Simulation summary

Formula; System; Theory; Remark; Result
BH2 adsorbed on Mo(110) precovered with 23.2 B per nm²; 1.12 nm² cell; RPBE//rev-vdW-DF2; "the same calculation in rev-vdW-DF2 missed its lab check on clean surfaces; an adsorbed state may be short-lived"; "formation energy referenced to gas-phase BH₃ and H₂ -1.31 eV; adsorption energy relative to that on the clean surface (positive = destabilized) 0.75 eV"
atomic O adsorbed on Ru(0001) precovered with 1.3 chd per nm²; 1.59 nm² cell, chd: 1,3-cyclohexadiene; optB88-vdW//rev-vdW-DF2; "the same calculation in rev-vdW-DF2 missed its lab check on clean surfaces; the search may have missed a lower arrangement of the layer"; formation energy referenced to gas-phase H₂O and H₂ -0.67 eV
CF₃C(O)₂CHC(CF₃)O(ads) on Rh(111); -; RPBE//rev-vdW-DF2; the same calculation in rev-vdW-DF2 missed its lab check; formation energy relative to H₂O(g), CH₄(g), HF(g) and H₂(g) 13.12 eV
substitutional Cl at the O site in amorphous InGaZnO₄ quenched at 270 K/ps; O site with bond lengths of 1.90, 2.04 Å (O–Ga) and 2.12, 2.30 Å (O–In) before defect formation, εF at the CBM, μ = ½E(Cl₂) and ½E(O₂); HSE06; "a learned potential made the glass; not checked against measurements; one site in one model"; E^f (q = -1) 3.80 eV